1. atomic phosphorus on Ti(0001), 1.9 P atoms/nm², most stable site: rev-vdW-DF2 (remark: magnetic, but relaxed without spin) height of P above the clean surface's top atoms 1.49 Å, distance from P to the nearest Ti 2.38 Å, Bader charge of P -1.28 e